DFT results

When LiIrCuZn3 in P3m1, trigonal is calculated with r2SCAN meta-GGA, the density is 9.72 g/cm³, the energy above competing phases is 32 meV/atom, the cohesive energy is 3.09 eV/atom and the states at Fermi level is 0.36 per eV per atom.